DFT results

At the RPBE//r²SCAN+rVV10 level, the etch step (*O)2Si(OH)2 + H2O(g) → (*O)Si(OH)3 + *OH (H2O breaking the Si-O back bond; once the site has reacted with 1 H2O) on α-cristobalite SiO2(101) with 4.9 single silanols per nm² (1.63 nm² cell) (remark: not checked against measurements) shows an E_ads of the reactant (negative if bound) of -0.40 eV, an energy of the product state with respect to the non-interacting reactants of 0.25 eV and a ΔE_rxn (separated reactants → product, best site found) of 0.15 eV. At the rev-vdW-DF2//r²SCAN+rVV10 level, the ligand transfer F* + Al(CH3)3 → CH3* + AlF(CH3)2, which hands CH3 to the added Zr atom (originally bonded to 6 F) on β-ZrF4(100) with one added ZrF4 unit (1.54 nm² cell) (remark: not checked against measurements) shows a reactant adsorption energy before reaction (negative means binding) of -1.05 eV, a reaction energy from the separated reactants to the adsorbed products, before desorption of -1.34 eV and a net reaction energy including product desorption, relative to the separated reactants, for the lowest-energy surface form found of 0.26 eV. At the HSE06-D3(BJ)//r²SCAN+rVV10 level, the reaction GeH4(g) → GeH3* + H* (dissociative adsorption; GeH3 goes to the C atom and H to the Si atom) at an atom of a step's edge and the lower terrace's nearest (bare Si and bare C) on otherwise hydrogen-covered (000-1) face of 4H-SiC with bilayer steps (2.62 nm² simulation cell) (remark: not checked against measurements) shows a reactant adsorption energy (negative if bound) of -0.38 eV, an overall reaction energy, from the separated reactants to the product of -3.09 eV and a reaction energy ΔE, separated reactants → product, at the most favorable site found of -3.95 eV. According to r²SCAN+rVV10, the etch step HBr(g) → Br (on 1 Si) + H (on 1 N) (HBr splitting its H-Br bond, starting over Si and N) on bare β-Si3N4(0001) (1.50 nm² cell) (remark: not checked against measurements; the surface is metastable, as it has a lower form) has a reactant adsorption energy before reaction (negative means binding) of -0.87 eV and a reaction energy ΔEr from the isolated reactants to the product of -3.55 eV.